First-principles data

| formula | space group | case | method | result |
|---|---|---|---|---|
| Ba$_3$NbP$_3$O | #62 | (010) slab, outermost layer Ba, subsurface P | r²SCAN+rVV10 | surface relaxation Δz of the outer Ba atoms (relative to the slab center, outward positive) -0.06 angstrom |
| YSeF | P21/m | (100) surface, ending in F over Y | r²SCAN | surface relaxation Δz of the outer F atoms (relative to the slab center, outward positive) 1.15 angstrom |
| LaRu$_2$Ge$_2$ | #139 | (103) slab, outermost layer Ru, subsurface Ge | r²SCAN | surface relaxation Δz of the outer Ru atoms (relative to the slab center, outward positive) -0.21 angstrom |
| Y$_3$Zn$_4$Si$_4$ | #71 | (114) slab, outermost layer Si, subsurface Si and Zn | r²SCAN | surface relaxation Δz of the outer Si atoms (relative to the slab center, outward positive) -0.04 angstrom |
| AgIrF$_6$ | #148 | (01$\bar{1}$2) slab, outermost layer F, subsurface 2 F | r²SCAN | surface relaxation Δz of the outer F atoms (relative to the slab center, outward positive) 0.06 angstrom |
| Ca$_3$IrO$_6$ | #148 | (01$\bar{1}$2) slab, outermost layer CaO$_2$, subsurface Ca | r²SCAN | surface relaxation Δz of the outer O atoms (relative to the slab center, outward positive) -0.01 angstrom; surface relaxation Δz of the outer Ca atoms (relative to the slab center, outward positive) -0.42 angstrom |
| beta-TeO2 | Pbca | (001) surface, ending in O over Te | r²SCAN+rVV10 | surface relaxation Δz of the outer O atoms (relative to the slab center, outward positive) -0.04 angstrom |
| ordered Hf$_{0.25}$Ti$_{0.75}$N | #65 | (201) slab, outermost layer HfTi$_3$N$_4$, subsurface HfTi$_3$N$_4$ | r²SCAN | surface relaxation Δz of the outer N atoms (relative to the slab center, outward positive) 0.05 angstrom; surface relaxation Δz of the outer Ti atoms (relative to the slab center, outward positive) -0.15 angstrom; surface relaxation Δz of the outer Hf atoms (relative to the slab center, outward positive) -0.03 angstrom |
| MoPt$_2$Si$_3$ | #26 | (010) slab, outermost layer Pt, subsurface Si | r²SCAN | surface relaxation Δz of the outer Pt atoms (relative to the slab center, outward positive) -0.25 angstrom |
| Ag6ZrF12 | R-3 | (10-11) surface, ending in F over AgF | r²SCAN | surface relaxation Δz of the outer F atoms (relative to the slab center, outward positive) -0.14 angstrom |
| Zn$_4$BeS$_5$ | #119 | (100) slab, outermost layer Zn$_4$BeS$_5$, subsurface Zn$_4$BeS$_5$ | r²SCAN | surface relaxation Δz of the outer Be atoms (relative to the slab center, outward positive) -0.52 angstrom |
| Ba$_3$LaInO$_6$ | #167 | (10$\bar{1}$1) slab, outermost layer half a layer of BaLa, subsurface O | r²SCAN | surface relaxation Δz of the outer La atoms (relative to the slab center, outward positive) 0.36 angstrom; surface relaxation Δz of the outer Ba atoms (relative to the slab center, outward positive) -0.06 angstrom |